Computed values

crystal & symmetry & case & functional & remark & result \\
\hline
Ca2B2SiO7(100) surface & P-421m & t_film = 3.5 Å & DFT-PBEsol & - & surface energy 1.01 J/m^2 \\
Mg9InGa2 & P4/mmm & Ge substituting for Ga, 1 in 8 & r2SCAN-L & doubtful: it includes the strain energy of another functional's geometry & substitution energy E_sub 0.04 eV \\
Mn2GaGe(100) surface & I4mm & t_film = 8.1 Å & DFT-PBEsol & doubtful & net spin moment 0.38 μ_B/atom \\
Mn2PtCu & F222 & - & hybrid DFT (HSE06) & not the ground state & net spin moment 2.26 μ_B/atom \\
Sc5Se8 & C2/m & neutral Sc interstitial, 26-atom cell & DFT (r2SCAN) & - & density of states N(E) averaged over approximately EF ± 0.4 eV 0.273 states/eV per atom \\
Ca3SeTe2 & P-3m1 & - & DFT (LDA) & - & harmonic mean of the directional hole effective masses 0.315 m_e \\
PbFCl-type calcium hydride chloride & - & lutetium on the calcium site (Lu_Ca), 1 of 8 replaced & r2SCAN+D3(BJ) & - & calculated largest spacing between adjacent energy levels near the Fermi level 3.888 eV; calculated gap between the highest occupied and lowest unoccupied levels 0.152 eV \\
ScVO3(0001) surface & R-3 & t_film = 9.3 Å & DFT (r2SCAN) & - & density of states N(E) averaged over approximately EF ± 0.2 eV 0.382 states/eV per atom; spin polarization around the Fermi energy 100 %; highest spin magnetic moment among all atomic sites 1.753 μB \\